First-principles data

Formula, System, Theory, Remark, Result
"hydroxylated α-cristobalite SiO₂(101) (single silanols, 4.9 OH/nm²)", "band of the symmetric Si-H stretch of SiH2 bonded to Cl and O (one mode per cell) at the reacting site after the step O-SiMe3* + SiH2Cl2 → O-SiH2Cl* + SiMe3Cl (earlier: SiMe3(NMe2) binds at O-H and loses NMe2 as HNMe2), 1.6 nm² surface cell", r2SCAN+rVV10, the product may have lower forms, avg. bond length (stretching bonds) 1.472 Å; Cartesian IFC between the bonded atoms in the bond direction 17.6 eV/Å²
p(2×2)-O on Ru(0001) at a quarter monolayer in hcp hollows, "band of the C-C stretch of CH bonded to two C and Pt (mixed with the bend of CH bonded to two C and Pt; C-C stretch of CH3 bonded to C; the highest in wavenumber of 3 such; one mode per cell) at the reacting site after the step Pt(MeCp)Me3 → Pt(MeCp)Me2* + Me*, 1.0 nm² surface cell", GGA-PBEsol, the product may have lower forms, avg. bond length (stretching bonds) 1.427 Å